1. trigonal Cm2SiAt2 [P-3m1]: r²SCAN+rVV10 states at the Fermi level per eV per atom of its element (Cm 6d) 0.16, states at the Fermi level per eV per atom of its element (Cm 5f) 0.009, states at the Fermi level per eV per atom of its element (Si 3p) 0.13, states at the Fermi level per eV per atom of its element (At 6p) 0.047
2. ZnO [R3m]: HSE06 calculated band gap 2.46 eV [experiment: ZnO (wurtzite, P63mc): band gap = 3.2 eV]
3. C18H36La2O18S6 [P-1]: r²SCAN+rVV10 bulk modulus 26 GPa
4. orthorhombic La4ZnGaN [Cmcm]: r2SCAN mean Bader charge (La) 1.30 e, mean Bader charge (Zn) -1.57 e, mean Bader charge (Ga) -1.79 e, mean Bader charge (N) -1.82 e